When a Zn atom (bonded to 4 O; 2.61 Å from the defect) at interstitial H (charge +1; as a hydroxyl; nearest metals Zn at 2.4 Å, Zn at 2.6 Å, Zn at 2.6 Å, Zn at 2.6 Å and Zn at 2.7 Å) in non-crystalline In-Zn oxide of metal composition In:Zn = 1:2 is calculated with HSE06 on r²SCAN geometries (remark: such values missed their lab check; a learned potential made the glass; the structure isn't a minimum in HSE06), the ⁶⁷Zn quadrupolar coupling constant C_Q is 31.5 MHz.
We ran r2SCAN on a Ga atom (bonded to 4 O; 3.45 Å from the defect) at an O vacancy (charge 0; the missing O was bonded to 1 In and 3 Zn; nearest metals In at 1.6 Å, Zn at 1.8 Å, Zn at 2.2 Å, Zn at 2.6 Å and In at 3.2 Å) in amorphous InGaZnO4 (remark: not checked against measurements; a learned potential made the glass; with the core hole its sign may differ) and found that its initial-state contribution to the Ga 1s binding energy shift from the average over Ga atoms in the defect-free film is 0.02 eV and its initial-state Ga 1s core-level shift (CLS) from the same atom's binding energy in the pristine structure is 0.03 eV.
When one N2 molecule in a-Al2O3 (at one cell's lowest site, centred 2.35 Å from the nearest atom of the undisturbed glass, closest contact N to Al 2.20 Å, at rest) is calculated with r²SCAN+rVV10 (remark: a learned potential made the glass; for the intact gas, which may also react with the glass), the highest harmonic normal-mode frequency of the gas species with the glass network fixed is 2470 cm^-1, the 2nd highest harmonic eigenfrequency of the guest with the glass immobilised is 380 cm^-1, the guest harm. vib. freq. (3rd highest, glass fixed) is 260 cm^-1, the harmonic wavenumber ν̃ of the 4th highest guest mode in a rigid glass matrix is 230 cm^-1, the harmonic wavenumber ν̃ of the 5th highest guest mode in a rigid glass matrix is 220 cm^-1 and the harmonic wavenumber ν̃ of the 6th highest guest mode in a rigid glass matrix is 170 cm^-1.
We ran transition-state theory on rev-vdW-DF2//r²SCAN+rVV10 on the reaction [C2H3O2]* + Ru(tmm)(CO)3 → [C2H3O2]Ru(tmm)(CO)2* + CO (Ru(tmm)(CO)3 = tricarbonyl(trimethylenemethane)ruthenium) at a full inhibitor layer of acetic acid (bound by AcOH + OH* → C2H3O2* + H2O; 3.4 per nm²) on amorphous WO3 with 4.1 OH per nm² (a model of tungsten's native oxide) (1.46 nm² cell, gas at 10 Pa) (remark: not checked against measurements; an unconfirmed saddle; one patch of a glass that a learned potential made; with estimated vibrations) and found that its common logarithm of the forward reaction rate coefficient (per second, from the adsorbed state) at 250 °C is -5.4.